Computed values

We ran rev-vdW-DF2//r2SCAN+rVV10 on the reaction Mo(MeCp)(CO)2(NO) → Mo(MeCp)(CO)2* + NO* (Mo(MeCp)(CO)2(NO) = dicarbonyl(methylcyclopentadienyl)(nitrosyl)molybdenum) on bare C54-TiSi2(001) (1.57 nm² cell) (remark: not checked against measurements; the slab has a lower form) and found that its ΔEr for forming the adsorbed products from the non-interacting reactants is -4.97 eV. We ran ωB97M-V//ωB97X-D3(BJ) on dissociative electron ionisation of an isolated TaO2Br molecule giving neutral TaOBr, O⁺ and 2 outgoing electrons (remark: not checked against measurements; a ground state's spin is unsure) and found that its thermodynamic threshold (T = 0 K) is 20.70 eV. We ran r2SCAN+rVV10 on polar orthorhombic (Pca21) ZrO2 with N on 3.12% of the anion sites and compensating vacancies on 1.56% of the O sites ((111) film at -2% biaxial strain, Zr32O61N2 cell) and found that its mean atomic charge of Zr from Bader analysis is 2.67 e, its mean atomic charge of O from Bader analysis is -1.35 e and its mean atomic charge of N from Bader analysis is -1.69 e. When 2,2,6,6-tetramethyl-3,5-heptanedione (enol) adsorbed on methylated amorphous SiO2 (a model of SiOCH), with 2.8 Si-CH3 and 1.4 OH per nm² (1.45 nm² cell, gas at 10 Pa) is calculated with transition-state theory on rev-vdW-DF2//r2SCAN+rVV10 (remark: not checked against measurements; one patch of a glass that a learned potential made; the slab may have a lower form), the log10(θ) at adsorption-desorption equilibrium for the intact molecule, 250 °C, reactions ignored is -6.0. We ran RPBE//PBE0-D3(BJ) on the gas-phase reaction Pt(CH3)3Cp → Pt(CH3)2 + cyclo[CH(CH3)CHCHCHCH] (remark: the same calculation in ωB97M-V missed its lab check on main-group barriers) and found that its enthalpy of activation at 298 K for a single step is 175.6 kJ/mol. We ran transition-state theory on r2SCAN+rVV10 on methoxytrimethylsilane adsorbed on clean (110) facet of Mo (slab cell with a surface area of 1.12 nm²) and found that its Arrhenius desorption activation energy of the intact molecule at 250 °C is 0.99 eV, its log₁₀ of the Arrhenius prefactor for desorption of the intact molecule, in s⁻¹, at 250 °C is 18.0, its log10 of the molecular desorption rate constant in s⁻¹ at 150 °C is 6.1, its log10 of the molecular desorption rate constant in s⁻¹ at 250 °C is 8.4, its log10 of the molecular desorption rate constant in s⁻¹ at 350 °C is 9.9 and its log10 of the molecular desorption rate constant in s⁻¹ at 450 °C is 11.0. When the reaction RuCp2* → Ru(Cp)* + (Cp)* on Ru(0001) precovered with 7.5 NH per nm² (1.59 nm² cell) is calculated with rev-vdW-DF2 (remark: this method missed its lab check on clean surfaces' barriers; the barrier may be too high, as the path starts above the reactants' lowest state; DFT didn't follow the whole path), the transition-state energy relative to the adsorbed reactant is 1.89 eV and the apparent activation energy relative to the gas-phase reactant is 1.10 eV. When a Ga atom (bonded to 5 O; 3.76 Å from the defect) at interstitial H (charge +1; as a hydroxyl; nearest metals Ga at 2.3 Å, Ga at 2.5 Å, Ga at 2.5 Å, In at 2.6 Å and Zn at 3.0 Å) in amorphous In-Ga-Zn-O (In:Ga:Zn = 2:2:1) is calculated with HSE06 on r2SCAN geometries (remark: such values missed their lab check; a learned potential made the glass), the nuclear quadrupole coupling constant C_Q of ⁷¹Ga is -14.2 MHz. When the gas-phase dissociation ZnHF → ZnH + F is calculated with B2GP-PLYP-D3(BJ)//ωB97X-D3(BJ) (remark: not checked against measurements), the D_0 is 5.46 eV. We ran ωB97M-V//ωB97X-D3(BJ) on dissociative electron capture by gaseous IrO2F to give IrOF + O⁻ (remark: not checked against measurements) and found that its thermodynamic threshold (T = 0 K) is 2.57 eV. When a single gas-phase pair of neutral H and I atoms (lowest-energy state found, with respect to the isolated atoms) is calculated with scalar-relativistic PBE0 (remark: not checked against measurements), the interaction energy ΔE_int at 0.25 Å is 699.5 eV, the interaction energy ΔE_int at 0.3 Å is 470.2 eV, the interaction energy ΔE_int at 0.35 Å is 325.0 eV, the interaction energy ΔE_int at 0.4 Å is 231.3 eV, the interaction energy ΔE_int at 0.45 Å is 169.2 eV and the interaction energy ΔE_int at 0.5 Å is 127.0 eV. We ran PBEsol on HSE06 geometries on P_O in InGaZnO4 [#10] (Ga and Zn ordered in rows, charge +2, spin 1/2, on the O site with 2 Ga and 2 Zn at a mean 2.03 Å, about C1 symmetry, nucleus: In with 6 O at 2.06 to 2.38 Å, 3.06 Å from the atom with the most spin) (remark: this charge is never the stable one) and found that its ¹¹⁵In nuclear quadrupole coupling constant is 202 MHz and its net spin within the atom's Voronoi cell is 0.008 electrons. When the gas-phase reaction VOCl3 → VOCl2 + Cl is calculated with PBE0-D3(BJ), the bond dissociation enthalpy at 298 K is 313.5 kJ/mol and the ΔS_rxn at 298 K and 1 bar is 150 J/(mol K). We ran GGA-PBEsol on rutile TiO2 with 2 Ti replaced by Sc and 1 oxygen vacancy in a supercell of 8 formula units ((110) film, biaxial strain ε = +2%, minimum-energy configuration among those sampled, Cm space group, ideal rutile coordinates with a ≤ b) (remark: not checked against measurements; functionals disagree on whether it's polar; for one orientation of the dopants; the cell is polar, so this may be a frozen ferroelectric's response; undoped rutile TiO2 comes out much too soft; includes local shifts around the defects) and found that its ionic polarisation (point-charge model, formal valences) is 5.4 μC cm⁻². We ran rev-vdW-DF2 on the H-transfer step from adsorbed CH3CHCH to the Cu(111) surface, CH3CHCH* → CH3CCH* + H* (remark: not checked against measurements) and found that its ΔE_rxn (species adsorbed separately) is 0.10 eV. We ran scalar-relativistic r2SCAN on an isolated pair of neutral S and Ir atoms (lowest electronic state found) and found that its energy separation of the two lowest-lying electronic configurations found at an internuclear distance of 1.6 Å is 0.73 eV, its energy separation of the two lowest-lying electronic configurations found at an internuclear distance of 1.8 Å is 0.05 eV and its energy separation of the two lowest-lying electronic configurations found at an internuclear distance of 2 Å is 0.47 eV.